DFT results

[PBEsol] Ge2 Ni2 Tb1 (I4/mmm): unit cell dimension a = 4.018 Å, length of lattice vector c = 9.666 Å, mass density = 8.971 g/cm^3, average nearest-neighbor distance ⟨d_NN⟩ = 2.482 Å, minimum distance between any two atoms = 2.327 Å; vs lab value: a = 4.044, c = 9.782 Å (CeAl2Ga2 type)
[optB88-vdW] Al8 Pd1 Ti2 (P4/mmm): electronic DOS in a window of about ±0.4 eV centered on the Fermi energy = 0.480 states/eV per atom
[rVV10] Cd1 I4 Pb1 (C2/m), sheet, 1-layer slab: ΔH_f = -0.85 eV atom⁻¹
[LDA] ScPtIn2 (I4/mmm), (100) surface, 11.2 Å film: WF = 4.00 eV
[BLYP] MoGeO2 (R-3m), (11-20) surface, 8.4 Å film: electronic DOS in a window of about ±0.2 eV centered on the Fermi energy = 0.307 states/eV per atom
[r2SCAN+rVV10] ordered CrTa0.5Nb0.5C2(11-20) slab (R-3m), 6.1 Å slab: WF = 4.26 eV
[PBEsol] Bi2 Mg1 Ni2 Zr1 (I-42d): calculated E_g = 0.18 eV
[r2SCAN] Cd2 Hg1 Te3(010) slab (Imm2), 13.8 Å slab: E_vac − E_CBM = 4.14 eV
[PBEsol] Ca1 Ge1 Ir2 Si1(100) slab (P4/nmm), 8.3 Å slab: electronic DOS in a window of about ±0.2 eV centered on the Fermi energy = 0.427 states/eV per atom
[HSE06] MgP2 (Pna21), Te substituting for P (site 2 of 2), 1 in 16: substitution energy E_sub = 1.32 eV
[LDA] SrCaSi4 (I-4m2) (remark: doubtful: it includes the strain energy of another functional's geometry): ΔH_f = -0.48 eV atom⁻¹
[SOGGA] ordered Mg0.25Cd0.25Zn0.5Se0.5S0.5 (Cm) (remark: doubtful: it includes the strain energy of another functional's geometry): ΔH_f = -0.76 eV atom⁻¹